the reaction SiH3N(CH3)2* → N(CH3)2* + SiH3* on W(110) | harmonic transition-state theory on RPBE//rev-vdW-DF2 (remark: it probably has a faster way to split) | log₁₀ of the forward rate constant k<sub>f</sub> (s⁻¹) at 200 °C 9.3 | log₁₀ of the forward rate constant k<sub>f</sub> (s⁻¹) at 300 °C 10.1 | log₁₀ of the forward rate constant k<sub>f</sub> (s⁻¹) at 400 °C 10.6 | log10 of the reverse rate constant in s⁻¹ at 300 °C, per site at unit coverages 7.5 | log10 of the reaction probability per incident gas molecule at 300 °C 0.0
formation of [SiCl<sub>2</sub>]⁻ together with rearranged [SiH<sub>3</sub>O]⁺ by electron impact on SiCl<sub>2</sub>(OSiH<sub>3</sub>)(g) | r2SCAN-D4//ωB97X-D3(BJ) (remark: not checked against measurements) | E<sub>th</sub> (thermochemical, 0 K) 8.94 eV
polar orthorhombic (Pca21) HfO2 with Mg on 3.12% of the cation sites and compensating vacancies on 1.56% of the O sites, (111) film at -3% biaxial strain, one quasi-random Hf31MgO63 cell, lowest unconstrained path found for polarization reversal in 32 formula units | HSE06 on r2SCAN+rVV10 geometries | calculated band gap (at the transition state) 5.45 eV
V_S–V_S vacancy pair (adjacent sites, same plane) in free-standing puckered ML SnS | r2SCAN+rVV10 (remark: the same atoms are lower as another defect; an unsure charge correction; such values missed their lab check) | transition level ε(0/2+) measured from the VBM 0.53 eV | transition level ε(0/2+) measured down from the CBM 1.34 eV | (+2/0) transition level referenced to vacuum -4.43 eV
amorphous In2O3, reaction In-O + H2O → In-OH + H-O of one molecule with one In-O bond, at one 2.02 Å bond picked for a low transition state, with the attacked In bonded to 6 O, and the leaving O to 3 In at angles of 98° and 138° to the bond | r2SCAN on r2SCAN+rVV10 geometries (remark: not checked against measurements; a learned potential made the glass; other bonds change too; the search is unsure in glasses with a metal) | reactant complex energy with respect to the isolated molecule and the empty glass -0.14 eV
2H-phase WSe<sub>2</sub> (P63/mmc) with 1.56% N-for-Se substitution (dopant concentration 5.0×10²⁰ cm⁻³), neutral dopants periodically arranged in the layered bulk, cell fixed to the undoped r2SCAN+rVV10 one, spin-orbit interaction omitted | LAK on r2SCAN+rVV10 geometries (remark: not checked against measurements; its carriers are neither clearly free nor bound) | doping-induced shift ΔE of the lowest sublevel of the split CB edge for minority-spin electrons 0.044 eV | spectral weight w of the lowest-lying sublevel of the minority-spin conduction-band edge 80 % | ΔE on doping, 2nd-lowest split CBM level (minority spin) 0.163 eV | host CBM character of the second-lowest CBM-derived minority-spin level 13 %
elementary step *HI → *H + *I on the Al/Rh-terminated (110) surface of RhAl | r2SCAN+rVV10//rev-vdW-DF2 (remark: not checked against measurements) | reaction energy with each species adsorbed separately -2.03 eV
polar orthorhombic (Pca21) ZrO2 with Al on 6.25% of the cation sites and compensating vacancies on 1.56% of the O sites, (001) film at -2% biaxial strain, one quasi-random Zr30Al2O63 cell, uniform polarization reversal with oxygen crossing the cation planes, through Pbcm | DFT (LDA) (remark: the same calculation in r2SCAN+rVV10 missed its lab check; real films switch at far lower fields) | homogeneous-switching coercive field from the path's steepest slope, forward 16.1 MV/cm | intrinsic coercive field for backward switching, from the steepest slope of the energy path 12.5 MV/cm
beta-ZrF<sub>4</sub> (100), reaction Zr(acac)2* + F* + Hacac(g) → Zr(acac)3* + HF(g) at a top Zr atom (originally bonded to 6 F), 1.54 nm² slab cell | HSE06-D3(BJ)//r2SCAN+rVV10 (remark: not checked against measurements; a state may be metastable; crowded by its periodic images) | energy of reaction for ligand uptake 0.34 eV
surface reaction CHNH_ads → CH_ads + NH_ads at the N/Ti-terminated (100) surface of TiN | rev-vdW-DF2 | d(C–N) at the transition state for the bond being cleaved 2.23 Å | ν<sub>imag</sub> of the transition state (magnitude, slab frozen) 195 1/cm | Q<sub>ads</sub>^TS (Bader, net) -0.64 e | zero-point vibrational energy correction to the forward reaction barrier -0.07 eV
Si<sub>46</sub>N<sub>32</sub>C<sub>26</sub>H<sub>28</sub> model of a-SiCN:H at 21 at% H, one Cl2 molecule, site of lowest insertion energy in one supercell, nearest atom of the unperturbed glass 1.98 Å from its center, tightest contact Cl–H 2.28 Å | r2SCAN on r2SCAN+rVV10 geometries (remark: not checked against measurements; the glass is a bond-switching model; for the intact gas, which may also react with the glass) | insertion energy (from the gas phase, negative when bound) 0.03 eV
free-standing wurtzite (P6_3mc) ZnO(10-10) slab with 6 cation layers, 2×1 in-plane cell, uptake of 2 HF per face per 34 Å² | LDA on r2SCAN+rVV10 geometries (remark: not checked against measurements) | E<sub>surf</sub> (mean of both faces, relative to the crystal and free HF at 0 K) -0.48 J/m2 | total energy referenced to the bulk P63mc wurtzite crystal and isolated HF molecules (T = 0 K) -84.0 meV per cation | adsorption energy per HF relative to the bare film (negative if favorable) -1.693 eV